Calculated properties

According to r²SCAN+rVV10, monoclinic (P21/c) Hf0.5Zr0.5O2 with Y on 6.25% of the cation sites, Gd on 6.25% of the cation sites and compensating vacancies on 3.12% of the O sites (stress-free, one quasi-random Hf14Zr14Y2Gd2O62 cell) has an Y effective coordination number of 6.7, a mean bond distance of Y to its bonded neighbours of 2.278 angstrom, a Hf effective coordination number of 6.5, a mean bond distance of Hf to its bonded neighbours of 2.120 angstrom, a Zr effective coordination number of 6.5 and a mean bond distance of Zr to its bonded neighbours of 2.137 angstrom.

At the HSE level, C$_\text{i}$ in GaP (gallium phosphide) (remark: a lower state may be missing; this method missed its lab check) shows a (0/+1) charge transition level above the VBM of 0.96 eV, a donor ionization energy (0/+1) of 1.30 eV, an acceptor ionization energy (−1/0) of 1.51 eV and a (−1/0) charge transition level below the CBM of 0.75 eV.